Computed values

transition-state theory on r²SCAN+rVV10 predicts that bis(ethylcyclopentadienyl)ruthenium adsorbed on a full inhibitor layer of CF3COOH (bound by CF3COOH → C2O2F3* + ½ H2; 6.1 per nm²) on bare Cu(111) (1.48 nm² cell) (remark: not checked against measurements; the adsorbed precursor is ionized, so this holds only at about one per cell; with estimated vibrations) has an E$_a$(molecular desorption, 250 °C) in the Arrhenius rate law of 0.81 eV, a lg(A/s⁻¹) for desorption of the undissociated molecule, T = 250 °C of 18.2, a log10 of the first-order rate constant for molecular desorption in s⁻¹ at 150 °C of 8.6, a log10 of the first-order rate constant for molecular desorption in s⁻¹ at 250 °C of 10.5 and a log10 of the first-order rate constant for molecular desorption in s⁻¹ at 350 °C of 11.7. DD-PBE0 predicts that interstitial hydrogen in amorphous InGaZnO$_4$ quenched at 3 K/ps (168-atom cell, configuration 6) (remark: a learned potential made the glass; not checked against measurements) has an E$_c$ − E(+1/-1) between the ground-state sites of the two charge states (q = -1: hydride only) of -0.66 eV and a depth of the thermodynamic transition level ε(+1/-1) below the CBM, using the most stable site for each charge of -0.35 eV. r2SCAN predicts that an extra Rh atom in amorphous HfO2 (charge +2, mean over cells' lowest sites) (remark: a learned potential made the glass) has a q$_{Bader}$(Rh) of 0.92 e and a M$_{tot}$ of 1 μB. r²SCAN-D4//ωB97X-D3(BJ) gives the gas-phase dissociative electron attachment e⁻ + NbCl5(PH3) → NbCl4(PH3)⁻ + Cl (remark: not checked against measurements) a 0 K thermochemical threshold energy of 0.72 eV. transition-state theory on optB88-vdW//r²SCAN+rVV10 gives bis(cyclopentadienyl)ruthenium adsorbed on a full inhibitor layer of 3-hexyne (bound by hexyne → C6H9* + ½ H2; 2.8 per nm²), less one molecule per cell, on TiN(100) (clean surface) (A = 1.78 nm² per cell) (remark: not checked against measurements; with estimated vibrations) an E$_a$(molecular desorption, 250 °C) in the Arrhenius rate law of 0.92 eV, a log10 of the first-order rate constant for molecular desorption in s⁻¹ at 150 °C of 5.3, a log10 of the first-order rate constant for molecular desorption in s⁻¹ at 250 °C of 7.4 and a log10 of the first-order rate constant for molecular desorption in s⁻¹ at 350 °C of 8.8. PBEsol + Boltzmann transport with a constant relaxation time predicts that NbRh$_3$ [P6$_3$/mmc, No. 194] (r2SCAN-optimized geometry) (remark: the same calculation in r2SCAN missed its lab check on Hall coefficients for a constant mean free path; may not be converged) has a normal Hall coefficient at 295 K (low field along a, negative for n-type conduction) of 2.02 ×10⁻¹⁰ m³/C, an ordinary part of the weak-field Hall coefficient at 295 K for H//c (R$_H$ < 0 if electron-like) of 4.62 ×10⁻¹⁰ m³/C and an orientationally averaged weak-field ordinary Hall coefficient at 295 K of 2.89 ×10⁻¹⁰ m³/C. ωB97M-V//r²SCAN+rVV10 gives tetrakis(dimethylamido)hafnium adsorbed on a full inhibitor layer of acetic acid (bound by AcOH + OH* → C2H3O2* + H2O; 6.7 per nm²) on amorphous HfO$_2$ film surface with an areal OH density of 6.7/nm² (A = 1.19 nm² per cell) (remark: not checked against measurements; one patch of a glass that a learned potential made) an E$_{ads}$ of the molecule (negative = bound) of -1.14 eV. ωB97M-V/SMD//B3LYP-D4 gives the aqueous cleavage of the Si-N bond of Si(NH2)3-NHSi(OH)3 (a cluster model of silicon nitride) by water (3 further explicit waters, in pure water, associative path) (remark: this method missed its lab check) a reactant-complex free energy at 25 °C, referenced to the free reactants of 4.5 kJ/mol, a ΔG at 25 °C from the separated reactants to the first transition state (Si–O bond formation with hydrogen transfer) of 46.8 kJ/mol, a free energy of intermediate 1 (adduct) at 25 °C with respect to the separated reactants of -7.5 kJ/mol, a free energy of the hydrogen-transfer transition state TS2 with respect to the isolated reactants at 25 °C of 39.2 kJ/mol, a relative free energy at 25 °C of the adduct formed as the second intermediate, with the sum of the isolated reactants set to zero of -7.5 kJ/mol and a Gibbs energy ΔG at 25 °C of the third intermediate (an adduct) referenced to infinitely separated reactants of 18.5 kJ/mol. ωB97M-V//PBE0-D3(BJ) predicts that the gas-phase reaction Sr(NEt2)2 → Sr(NHEt)(NEt2) + C2H4 (remark: not checked against measurements) has a reaction enthalpy ΔH$_r$ at T = 298 K of 83.6 kJ/mol, a Gibbs energy change on reaction at 298 K and 1 bar of 37 kJ/mol, a Gibbs energy change on reaction at 500 K and 1 bar of 4 kJ/mol and a Gibbs energy change on reaction at 700 K and 1 bar of -28 kJ/mol. B2GP-PLYP-D3(BJ)//ωB97X-D3(BJ) predicts that the gas-phase dissociation WF6(PMe3) → WF5(PMe3) + F (remark: not checked against measurements) has a bond dissociation energy (BDE) at 0 K of 3.96 eV. RPBE//r²SCAN+rVV10 predicts that the etch step (*Si)2SiCl2 → the surface without it + SiCl2(g) (SiCl2 leaving; once the site has reacted with 1 HCl) on Si(111), with one H on each top Si atom (1.15 nm² cell) (remark: r2SCAN+rVV10 missed its lab check on barriers; the saddle may be that of another motion) has an activation barrier of 1.92 eV, an energy barrier of the back reaction from the adsorbed products of 0.10 eV and an E$_a$,overall (largest rise from any state to a later one, incl. desorption) of 1.92 eV. PBEsol predicts that the (40-43)[1-210] symmetric tilt grain boundary in hcp Ru (remark: the same calculation in r2SCAN missed its lab check) has a GB energy of 1.861 J m-2. HSE06 gives a Ga vacancy paired with a Sc-on-Ga substitution in wurtzite GaN [P6$_3$mc, No. 186] (overall spin moment 2 μB when the defect charge is +1, 3 μB when it is 0) (remark: may be a broken-symmetry spin state; the spin is unsure; the pair isn't bound at some charges; such values missed their lab check) a ΔE$_{rel}$ at q = +1, initial geometry q = 0 of 0.48 eV, a Huang–Rhys factor in charge state +1, starting from the geometry of charge state 0 of 12, an energy of the effective phonon mode at charge +1, 1D configuration coordinate for the +1/0 transition of 33 meV, a ΔE$_{rel}$ at q = 0, initial geometry q = +1 of 0.40 eV, a Huang–Rhys factor in charge state 0, starting from the geometry of charge state +1 of 9.6 and an energy of the effective phonon mode at charge 0, 1D configuration coordinate for the +1/0 transition of 31 meV. DD-RSH-CAM gives a Ga-on-Hf substitution in 1T-HfS$_2$ (remark: this method missed its lab check) a maximum stable charge state of 1 e and a minimum stable charge state of -1 e. HSE06 on r²SCAN+rVV10 geometries predicts that monoclinic ZrO$_2$, space group P21/c (ε$_{xx}$ = ε$_{yy}$ = 0% referred to the polar phase's (001) plane, this phase's own lowest-energy orientation) (remark: not checked against measurements) has a calculated energy gap of 5.3 eV. HSE06-D3(BJ)//r²SCAN+rVV10 predicts that the reaction MoCl5 → MoCl4* + Cl* at a full inhibitor layer of butylsilane (bound by SiH3(nBu) + H* → SiC4H11* + H2; 2.7 per nm²), less one molecule per cell, on amorphous Al2O3 with 7.2 OH per nm² (1.11 nm² cell) (remark: not checked against measurements; from a constrained structure, not a true saddle; one patch of a glass that a learned potential made; the constraint may raise the top; the slab has a lower form) has a saddle-point energy relative to the isolated reactants of -1.02 eV, a surface reaction barrier starting from the adsorbed state of 0.42 eV and a TS energy on the inhibited surface relative to that on the uninhibited surface, each at its best site of 0.94 eV. RPBE + dilute-defect thermodynamics with r²SCAN vibrations predicts that a Si vacancy in NiSi [Pnma, No. 62] (remark: the same calculation in r2SCAN missed its lab check on diffusion in compounds) has a lg c$_d$ at thermal equilibrium, 400 °C, stoichiometric material, c$_d$ per lattice site of -9.9, a log10 of the equilibrium defect site fraction (per lattice site) at 400 °C, 0.2 at.% Ni excess of -5.2 and a log10 of the equilibrium defect site fraction (per lattice site) at 400 °C, 0.2 at.% Si excess of -15.2. r²SCAN+rVV10 predicts that AsH$_3$/α-cristobalite SiO$_2$(101) with 4.9 Si–CH$_3$ nm⁻² (undissociated, 0.61 molecules/nm²) (remark: not checked against measurements) has an E$_{ads}$ (negative for stable adsorption) of -0.18 eV. TASK predicts that a near-interface Ge dangling bond with two Si and one Ge back-bonds at SiO$_2$ on strain-relaxed Si$_{0.75}$Ge$_{0.25}$(001) (distance from interface 1 into the Si$_{0.75}$Ge$_{0.25}$: 1.4 Å) (remark: one site in one model; the same calculation in HSE06 failed its lab check on Si and SiC) has a trap energy E$_T$ − E$_V$ for the 0/-1 transition, with respect to the Si$_{0.75}$Ge$_{0.25}$ valence band of 0.68 eV. harmonic transition-state theory on RPBE//rev-vdW-DF2 gives Al(C$_2$H$_5$)$_3$Cl(a) → Al(C$_2$H$_5$)$_2$Cl(a) + C$_2$H$_5$(a), IrAl(110), Al/Ir termination (remark: the barrier may be far too high, as the path may not begin at the reactant's lowest pose; the path may not begin at the reactant's pose; no saddle was found on the path) a 300 °C reverse rate constant per site at unit coverages, log10(k/s⁻¹) of 0.0. r2SCAN predicts that densified a-SiO$_2$ with one extra Cu atom (q = +1, cell-to-cell mean) (remark: not checked against measurements; the glass is a bond-switching model) has a migration barrier over 10 Å from the lowest-energy site of 0.68 eV. harmonic transition-state theory on r²SCAN+rVV10//rev-vdW-DF2 gives the reaction Rh(cod)(Cp)* → Rh(cod)* + (Cp)* on Rh(111) precovered with 5.1 O per nm² (1.57 nm² cell, cod: 1,5-cyclooctadiene) (remark: the same calculation in rev-vdW-DF2 missed its lab check on clean surfaces' barriers; the saddle is mainly another motion than the bond's breaking; the slab's lower magnetic state isn't used; may be too fast, as any rise to the separated fragments isn't counted) a log10 k$_f$(200 °C) in s⁻¹ of 6.8, a log10 k$_f$(300 °C) in s⁻¹ of 7.8 and a log10 k$_f$(400 °C) in s⁻¹ of 8.4. RPBE on r²SCAN geometries predicts that Co on Al's site at the top of the slip by [001] on (110) in AlRu [Pm$\bar{3}$m, No. 221] (remark: not checked against measurements; the reference site may not be converged; the straight path's top, though a path that relaxes sideways is lower) has a segregation energy at the site closest to the fault plane (negative = bound) of 0.403 eV and an E$_{seg}$ at the most stable site near the fault, negative for binding of 0.015 eV. PBE0-D3(BJ) on r²SCAN+rVV10 geometries gives the reaction Si-O + HBr → Si-Br + H-O of one molecule with one Si-O bond in organosilicate glass (SiCOH) with two methyl groups to three Si (modelled as Si27C18O45H54) (at one 1.62 Å bond picked as typical, with the attacked Si bonded to 4 O, and the leaving O to 2 Si at an angle of 139° to the bond) (remark: barely checked against measurements; the glass is a bond-switching model; probably about 0.2 eV too low, to judge by coupled cluster on molecules) a TS energy (relative to the isolated molecule and bare glass) of 1.19 eV and an activation energy relative to the molecule's lowest-energy state next to the bond of 1.60 eV. HSE06 on r²SCAN+rVV10 geometries predicts that magnesium-doped ZrO$_2$ in the polar Pca2_1 phase, Mg on 3.12% of cation sites with compensating V_O on 1.56% of O sites ((111) film, +2% biaxial strain, Zr$_{31}$MgO$_{63}$ SQS cell, homogeneous polarization switching via the tetragonal phase) has a calculated energy gap (at the transition state) of 5.5 eV. PBEsol + Boltzmann transport with electron-phonon scattering gives CaPb [P4/mmm] (remark: the same calculation in r2SCAN missed its lab check; the lattice has imaginary phonons at 295 K in one or more functionals; the phonons aren't converged) an electrical resistivity due to phonon scattering at 295 K, current along a of 12.4 μΩ-cm, a ρ$_{ph}$ along the c axis at 295 K of 38.1 μΩ-cm, a phonon-limited ρ (295 K, from direction-averaged σ) of 16.0 μΩ-cm and a phonon-limited electron mean free path at 295 K, calculated as ρλ divided by the phonon-limited resistivity of 9.13 nm. PBE0-D3(BJ)//ωB97X-D3(BJ) gives the gas-phase dissociative ionization e⁻ + CH2=NH → CH2⁺ + NH + 2 e⁻ (parent molecule: methanimine) a 0 K thermochemical threshold energy of 17.01 eV. optB88-vdW//rev-vdW-DF2 gives SiH$_3$N(CH$_3$)$_2$* on Si-terminated PtSi(011) (setting with b < a < c) (remark: the same calculation in rev-vdW-DF2 missed its lab check on binding energies) a Gibbs adsorption energy within the harmonic approximation at 200 °C and 10 Pa of -0.01 eV, a Gibbs adsorption energy within the harmonic approximation at 300 °C and 10 Pa of 0.27 eV and a Gibbs adsorption energy within the harmonic approximation at 400 °C and 10 Pa of 0.54 eV. HISS gives Ag on Ge's site in diamond-cubic Ge [Fd-3m] (net spin 2 μB at charge -1 and 1 μB at charge -2) (remark: the spin is unsure; other motions may carry the capture; such barriers missed their lab check, and real ones can be far lower) a Marcus-theory energy barrier to hole capture, initial charge -2 of 0.81 eV. r²SCAN+rVV10 predicts that one Mo atom on free-standing monolayer 1H-MoS2 with a vacancy of one Mo and three of its S neighbours (cut from the upper face) (where it lands from above) has a q$_{Bader}$(Mo) of 0.99 e, a Hirshfeld-partitioned spin magnetization on Mo of 0.00 μB, a M$_{tot}$ of 0 μB, a shortest Mo-S distance of 2.35 Å and a minimum Mo-Mo interatomic separation of 2.62 Å. r2SCAN gives Ge (Fd-3m) with B on 0.781% of the Ge sites (3.4×10²⁰ cm⁻³) (periodic array of neutral dopants, at the undoped r2SCAN lattice, no spin-orbit coupling, conduction band edge taken at L) (remark: the same calculation in HSE06 missed its lab check) a blue shift of the absorption edge of 0.404 eV, a hole optical effective mass of 0.269 m_e and an ω$_p$ (unscreened) of 1.32 eV. PBEsol on rescaled r²SCAN geometries gives F diffusing interstitially in Al$_3$Ru$_2$ [I4/mmm, No. 139] (remark: not checked against measurements; the barrier differs much at the rougher settings that chose the path) a 3D migration energy barrier E$_m$ without zero-point correction of 2.12 eV and a migration energy E$_m$ for three-dimensional diffusion including r2SCAN ZPE of 2.13 eV.